Calculated properties

At the r²SCAN level, RhPd5Al6 [Cmmm, no. 65] shows a reflectance trough wavelength of 460 nm and a reflectance at the dip minimum of 22 %.

According to r²SCAN, Zr4CuSnC2 [P-6m2, no. 187] has a reflectance trough wavelength of 480 nm and a reflectance at the dip minimum of 41 %.

At the r²SCAN level, W2MoCr [P4/mmm] shows a reflectance trough wavelength of 620 nm and a reflectance at the dip minimum of 54 %.

At the r²SCAN level, HfZrBiAs [P-6m2, no. 187] shows a reflectance trough wavelength of 670 nm and a reflectance at the dip minimum of 44 %.

According to r²SCAN, C15 HfZn2 has a reflectance trough wavelength of 400 nm and a reflectance at the dip minimum of 37 %.

According to r²SCAN, MgPd4Zn2Sn [P4/mmm] has a reflectance trough wavelength of 460 nm and a reflectance at the dip minimum of 36 %.

According to r²SCAN, La3Au2N [C2/c, no. 15] has a reflectance trough wavelength of 460 nm and a reflectance at the dip minimum of 30 %.

According to r²SCAN+rVV10, La4GaTeSe2 [P2/m, no. 10] has a reflectance trough wavelength of 410 nm and a reflectance at the dip minimum of 20 %.

At the r²SCAN level, Sc4Sb3P [Cmmm, no. 65] shows a reflectance trough wavelength of 580 nm and a reflectance at the dip minimum of 39 %.

According to r²SCAN, CaNi2Si [R-3m] has a reflectance trough wavelength of 520 nm and a reflectance at the dip minimum of 40 %.

According to r²SCAN, YAg2Zn2 [C2/m, no. 12] has a reflectance trough wavelength of 520 nm and a reflectance at the dip minimum of 51 %.

At the r²SCAN level, SrRhGe2Si [I4mm, no. 107] shows a reflectance trough wavelength of 490 nm and a reflectance at the dip minimum of 39 %.